Calculated properties

PBEsol run on cobalt (Co) in No. 225, atomic O_ads on the (111) face, unreconstructed, with the B step (close-packed, with a triangular microfacet), on the vicinal (332) surface with terraces 11.3 Å wide, one O per 7.3 Å of step, with O in the terrace's middle, in an hcp hollow, bonded to 3 Co of the terrace finished: μ(O) = 0.1 μ_B